{"compound": "NbN (niobium mononitride)", "space_group": "I4_1md", "method": "GGA-PBEsol", "lowest optical phonon frequency at Γ (imaginary shown as negative) [cm⁻¹]": 222.8}